First-principles data

crystal; symmetry; case; theory; remark; result
barium cadmium oxide (Ba2CdO3); P-3m1, trigonal; -; SevenNet-0 (machine-learned potential); -; formation energy -2.00 eV atom⁻¹
NaZnCdGaO4; I-4, tetragonal; -; PBEsol; -; "longitudinal wave velocity of the polycrystalline aggregate 5.025 km s⁻¹; polycrystalline transverse sound velocity 2.282 km s⁻¹; elastic Debye temperature θD 322.8 K"
niobium titanium nitride (NbTiN); P31m, trigonal; -; HSE06; doubtful: it includes the strain energy of another functional's geometry; formation energy -1.26 eV atom⁻¹
Sc2As; P4/nmm; -; vdW-DF-cx; -; electronic density of states near the Fermi level (within about 0.2 eV) 0.777 states/eV per atom
CsBrCl2; R-3m, rhombohedral; -; vdW-DF2; -; "elastic tensor component C13 4.12 GPa; elastic tensor component C33 45.48 GPa; elastic tensor component C44 3.95 GPa; Poisson's ratio (Hill) 0.302; longitudinal wave velocity of the polycrystalline aggregate 2.652 km s⁻¹; polycrystalline transverse sound velocity 1.412 km s⁻¹"
LaScNiCu intermetallic; Amm2, orthorhombic; using the LaYNiCu cell parameters; SCAN; doubtful; mean Fermi velocity ⟨vF⟩ 3.155 10⁵ m/s
NbFeIrNi intermetallic; P2/m, monoclinic; -; r2SCAN; -; magnetization M 0.46 μB per atom
TlSbF4; C2, monoclinic; (001) biaxial strain, ε∥ = +2%, ε⊥ = 0; r2SCAN; -; "strain energy Es 1.678 meV per atom; mean in-plane stress σ∥ (positive = tensile) 0.646 GPa"
tetragonal BaMoO4; -; -1.5% (001) biaxial strain; r2SCAN; -; "strain energy Es 2.625 meV per atom; mean in-plane stress σ∥ (positive = tensile) -1.702 GPa"
barium strontium silver selenide (Ba3SrAg4Se6); Cm, monoclinic; -; PET-OMAD-S (machine-learned potential); -; formation energy -1.19 eV atom⁻¹
InAl3PSb3; R3m, rhombohedral; -3% [11-20] uniaxial strain; HSE06; -; calculated Eg 0.89 eV
calcium scandium copper silicide (CaScCu2Si2); P-3m1, trigonal; -; r2SCAN; -; formation energy -0.58 eV atom⁻¹
Y2NBi; P4/nmm, tetragonal; -2% (110) biaxial strain; HSE12+SOC; -; calculated Eg 0.00 eV
rubidium gold silicide (RbAu3Si); R3m, rhombohedral; -; SG4; -; mean atomic volume 22.6 Å³ per atom
VMo2S5Se; P3m1, trigonal; -; rVV10; -; formation energy -0.91 eV atom⁻¹
Mo4InC2As; P-6m2, hexagonal; -; PET-OMAD-S (machine-learned potential); -; formation energy -0.11 eV atom⁻¹